First-principles data

r²SCAN+rVV10 predicts that a La_{As} center in monoclinic arsenic selenide (P2_1/c, monoclinic) (4e position, CN = 3 (Se), average neighbour distance 2.42 Å) has a nearest-neighbor La-Se distance (charge state +2) of 2.95 Å, a lanthanum displacement from the lattice site in the +2 charge state of 1.23 Å, a nearest-neighbor La-Se distance (charge state 0) of 2.94 Å and a lanthanum displacement from the lattice site in the 0 charge state of 0.86 Å.